| compound | space group | method | calculated band gap Eg [eV] |
|---|---|---|---|
| pyrochlore In2Mn2O7 | - | HSE06 | 2.64 |
| Ca3GeO6 | Pnma | HSE06 | 5.05 |